{"formula": "Pd₃PtSr₂", "sg": "R3̄m, No. 166", "xc": "DFT (PBEsol)", "frequency of the lowest Γ-point optical mode (negative values denote imaginary frequencies) [cm-1]": 83.05, "basal-plane resistivity due to electron-phonon scattering at 300 K [μΩ·cm]": 26.63, "e-ph resistivity at 300 K (I ∥ c) [μΩ·cm]": 16.35, "λep": 0.252, "electron MFP at 300 K [nm]": 8.803}
{"formula": "F₆NO₂Pt", "sg": "Cmmm, No. 65", "case": "at 1 GPa", "xc": "rVV10", "frequency of the lowest Γ-point optical mode (negative values denote imaginary frequencies) [cm-1]": -31.22}
{"formula": "chalcopyrite CdSnP2", "sg": "I-42d", "case": "+4.5% shear strain between [001] and [100]", "xc": "HSE06 hybrid DFT", "frequency of the lowest Γ-point optical mode (negative values denote imaginary frequencies) [cm-1]": 62.13}
{"formula": "Ga₂NSb", "sg": "Pmc2₁, No. 26", "xc": "MACE-MPA-0 (machine-learned potential)", "remark": "doubtful: it relaxed to a cell whose proportions differ from the given one's by over 8%", "frequency of the lowest Γ-point optical mode (negative values denote imaginary frequencies) [cm-1]": 46.12}
{"formula": "AlBiBrS₄Sb", "sg": "Cm, No. 8", "case": "-2.4% biaxial strain in the (001) plane", "xc": "r²SCAN+D3(BJ)", "frequency of the lowest Γ-point optical mode (negative values denote imaginary frequencies) [cm-1]": 55.07}
{"formula": "AgRuZn₂", "sg": "P4/mmm, No. 123", "xc": "r2SCAN meta-GGA", "frequency of the lowest Γ-point optical mode (negative values denote imaginary frequencies) [cm-1]": 105.2, "basal-plane resistivity due to electron-phonon scattering at 300 K [μΩ·cm]": 5.320, "e-ph resistivity at 300 K (I ∥ c) [μΩ·cm]": 11.03, "λep": 0.120, "electron MFP at 300 K [nm]": 22.55}
{"formula": "B₂Co₂NSr", "sg": "I4/mmm, No. 139", "case": "at 5 GPa", "xc": "DFT (PBEsol)", "frequency of the lowest Γ-point optical mode (negative values denote imaginary frequencies) [cm-1]": 165.9}
{"formula": "ordered AgGa₀.₅In₀.₅O₂", "sg": "P3̄m1, No. 164", "xc": "r2SCAN meta-GGA", "frequency of the lowest Γ-point optical mode (negative values denote imaginary frequencies) [cm-1]": 13.30, "mean κ_lat (T = 300 K) [W/(m K)]": 14.06, "300 K lattice thermal conductivity (LTC) transverse to the c axis [W/(m K)]": 11.97, "κL along the c axis at 300 K [W/(m K)]": 18.24, "orientation-averaged phonon thermal conductivity at 300 K for isotopically pure material [W/(m K)]": 14.16}